We ran PBEsol on As substituting for P in a sheet of P (under +0.8% of biaxial strain in its plane, 1 in 32) (remark: doubtful: it includes the strain energy of another functional's geometry) and found that its substitution energy is 0.19 eV.
When C substituting for N in layered hexagonal AlN [P63/mmc] (1 in 24) is calculated with SevenNet-l3i5 (machine-learned potential), the substitution energy is 3.38 eV.
We ran vdW-DF-cx on P substituting for S in Mo2SSe3 [P3m1] (1 in 4) (remark: doubtful: it includes the strain energy of another functional's geometry) and found that its substitution energy is 1.73 eV.
We ran MACE-MPA-0 (machine-learned potential) on Zn substituting for Al in Al [I4/mmm] (1 in 36) and found that its substitution energy is 0.11 eV.
We ran PBEsol on a Se-on-Te substitution in SnGeSTe [R3m] (substituted fraction x = 1/7) and found that its substitution energy is -0.27 eV.
When a Ta-on-Hf substitution in FeB-type HfSi (substituted fraction x = 1/16) is calculated with r2SCAN+D3(BJ)-ATM (remark: doubtful: it includes the strain energy of another functional's geometry), the substitution energy is 0.83 eV.
We ran r²SCAN on a W-on-Ta substitution in TaTi3Si4 [Pmmm] (substituted fraction x = 1/4) and found that its substitution energy is 0.73 eV.
We ran PBEsol+D3 on a S-on-P substitution (site 3 of 5) in In2GaAl2P5 [Cm] (substituted fraction x = 1/15) (remark: doubtful: it includes the strain energy of another functional's geometry) and found that its substitution energy is 0.20 eV.
We ran PBEsol on a Ti-on-Sb substitution in a sheet of Bi4Sb2Te9 (substituted fraction x = 1/4) and found that its substitution energy is -0.93 eV.
When an As-on-Te substitution in Mo2S3Te [P-6m2] (substituted fraction x = 1/6) is calculated with PET-MAD-S 1.6+D3(BJ) (machine-learned potential), the substitution energy is -0.22 eV.
When a Nb-on-W substitution (site 2 of 2) in TaW3Si8 [P4/mmm] (substituted fraction x = 1/6) is calculated with r²SCAN (remark: doubtful), the substitution energy is -0.44 eV.
We ran PBE on a Mg-on-Ga substitution in GaAlP2 [P-4m2] (substituted fraction x = 1/8) (remark: doubtful) and found that its substitution energy is 0.70 eV.
When a Hg-on-Al substitution in GaAlInP3 [P3m1] (substituted fraction x = 1/4) is calculated with r²SCAN, the substitution energy is 2.52 eV.
When a Sc-on-Ti substitution in C54-TiSi2 (substituted fraction x = 1/12) is calculated with PBEsol, the substitution energy is 0.77 eV.
When an As-on-Se substitution (next to 3 Mo) in TaMoSe4 [P-6m2] (substituted fraction x = 1/16) is calculated with PBE (remark: doubtful: it includes the strain energy of another functional's geometry), the substitution energy is 1.50 eV.
When a C-on-N substitution in V3GeN [Cmcm] (substituted fraction x = 1/6) is calculated with LDA (remark: doubtful: it includes the strain energy of another functional's geometry), the substitution energy is 2.07 eV.
When a Hf-on-Nb substitution in TaNbC2 [R-3m] (substituted fraction x = 1/7) is calculated with LDA, the substitution energy is -1.00 eV.
We ran PBEsol on a Sb-on-Sn substitution (9-fold site) in NaSn5 [P-421m] (substituted fraction x = 1/20) (remark: doubtful) and found that its substitution energy is 0.03 eV.
When a La-on-Y substitution in Y2O3 [R-3c] (substituted fraction x = 1/12) is calculated with PBE, the substitution energy is 0.54 eV.
When an I-on-Se substitution (site 1 of 3) in PbPSe3 [P21/c] (substituted fraction x = 1/24) is calculated with MACE-MPA-0 (machine-learned potential), the substitution energy is -0.04 eV.
When a substitutional Ge impurity in C [Fd-3m] (substituted fraction x = 1/54) is calculated with PBEsol, the substitution energy is 6.71 eV.
We ran PBEsol on a Ge-on-Al substitution in RuCoAl2 [Fm-3m] (substituted fraction x = 1/16) (remark: doubtful) and found that its substitution energy is 0.30 eV.
We ran PBEsol on In substituting for Ga in GaBP2 [R3m] (1 in 7) (remark: doubtful: it includes the strain energy of another functional's geometry) and found that its substitution energy is 1.37 eV.
When a Nb-on-Sn substitution (site 3 of 3) in Sn3PtSe8 [P2/m] (substituted fraction x = 1/6) is calculated with LDA (remark: doubtful: it includes the strain energy of another functional's geometry), the substitution energy is -1.18 eV.
We ran SevenNet-l3i5 (machine-learned potential) on C substituting for N in CaGaN [P4/nmm] (1 in 8) and found that its substitution energy is 3.17 eV.
We ran LDA on a Te-on-Sb substitution in Al5As3Sb2 [C2] (substituted fraction x = 1/6) (remark: doubtful: it includes the strain energy of another functional's geometry) and found that its substitution energy is 0.26 eV.
When a Ge-on-Ga substitution in LiPdGaCl6 [P-31c] (substituted fraction x = 1/4) is calculated with MACE-MPA-0 (machine-learned potential), the substitution energy is 1.01 eV.
We ran PET-OMat-S+D3(BJ) (machine-learned potential) on an As-on-Sb substitution (next to 2 Se and 4 Te) in BiSb3Se3Te3 [P1] (substituted fraction x = 1/9) and found that its substitution energy is 0.44 eV.
We ran LDA on a P-on-Se substitution in SbSeI [Pnma] (substituted fraction x = 1/8) (remark: doubtful: it includes the strain energy of another functional's geometry) and found that its substitution energy is 1.67 eV.
We ran PBE on B substituting for Al (site 4 of 5) in InAl5N6 [Cm] (1 in 10) (remark: doubtful: it includes the strain energy of another functional's geometry) and found that its substitution energy is 2.94 eV.
When a Ga-on-Sn substitution in SnSi3C2Ge2 [R3m] (substituted fraction x = 1/4) is calculated with PBEsol, the substitution energy is -0.78 eV.
We ran LDA on a Zn-on-Ag substitution (site 3 of 3) in dyscrasite (Ag3Sb) [Pmm2] (substituted fraction x = 1/24) and found that its substitution energy is 0.08 eV.